{"compound": "Fe2Pd", "space_group": "Fd-3m, No. 227", "method": "HSE06 hybrid DFT", "remark": "doubtful", "lowest zone-center optical phonon frequency (negative if imaginary) [cm⁻¹]": 85.97}
{"compound": "Sr2Au2NiO2Se2", "space_group": "I4/mmm, No. 139", "system": "in the Sr2Ag2NiO2Se2 lattice", "method": "PET-OMat-S (machine-learned potential)", "lowest zone-center optical phonon frequency (negative if imaginary) [cm⁻¹]": -58.88}
{"compound": "TaMo3S4Se2Te2", "space_group": "P3m1, No. 156", "method": "rVV10", "lowest zone-center optical phonon frequency (negative if imaginary) [cm⁻¹]": 15.08}
{"compound": "Cd4SSe3", "space_group": "Pmn21", "system": "at 1.5 GPa", "method": "GGA-PBEsol", "lowest zone-center optical phonon frequency (negative if imaginary) [cm⁻¹]": 30.25}
{"compound": "ordered Sn0.3Ge0.1Si0.6", "space_group": "R3m, No. 160", "method": "r2SCAN meta-GGA", "lowest zone-center optical phonon frequency (negative if imaginary) [cm⁻¹]": 43.57}
{"compound": "HfZrRu2Sb2", "space_group": "P-4m2", "system": "-1.2% uniaxial strain along [110]", "method": "GGA-PBEsol", "lowest zone-center optical phonon frequency (negative if imaginary) [cm⁻¹]": 92.46}
{"compound": "CsCl3", "space_group": "R-3m", "method": "r2SCAN meta-GGA", "lowest zone-center optical phonon frequency (negative if imaginary) [cm⁻¹]": 34.57}
{"compound": "CdTlAs3O6", "space_group": "R3, No. 146", "method": "HSE03", "lowest zone-center optical phonon frequency (negative if imaginary) [cm⁻¹]": 38.62}
{"compound": "CdHg5Se3Te3", "space_group": "P3m1, No. 156", "method": "PET-OMAD-S (machine-learned potential)", "lowest zone-center optical phonon frequency (negative if imaginary) [cm⁻¹]": 13.94}
{"compound": "RhBr3", "space_group": "C2/m, No. 12", "system": "P = 4 GPa", "method": "DFT-LDA", "lowest zone-center optical phonon frequency (negative if imaginary) [cm⁻¹]": 76.40}
{"compound": "BeCd3Te4", "space_group": "Pmm2, No. 25", "method": "GGA-PBEsol", "lowest zone-center optical phonon frequency (negative if imaginary) [cm⁻¹]": 31.50, "orientation-averaged phonon thermal conductivity at 300 K [W m-1 K-1]": 4.182, "directionally averaged lattice thermal conductivity at 300 K without isotope scattering [W m-1 K-1]": 4.251}
{"compound": "VNi2Si2", "space_group": "I4/mmm", "method": "HISS", "lowest zone-center optical phonon frequency (negative if imaginary) [cm⁻¹]": 156.9}